rock-salt TiN [Fm-3m], (001) surface, 12.6 Å film by PW91 => average DOS within approximately ±0.2 eV of the Fermi level 0.358 states/eV per atom
CdZn3Se4 [P-43m], In substituting for Cd, 1 in 4 by RPBE (remark: doubtful: it includes the strain energy of another functional's geometry) => energy of substitution 1.0 eV